* ordered TiTa0.5Nb0.5NiAl5 (I4/mmm, #139): HSE06 (remark: doubtful: it includes the strain energy of another functional's geometry) formation energy from the elements -0.33 eV per atom
* HfPo (P63/mmc): r2SCAN+SOC formation energy from the elements -0.05 eV per atom
* YPt2Sn2 (I4/mmm): PBEsol formation energy from the elements -0.65 eV per atom
* HfPtS3Te (P3m1, #156): RPA@r2SCAN formation energy from the elements -1.07 eV per atom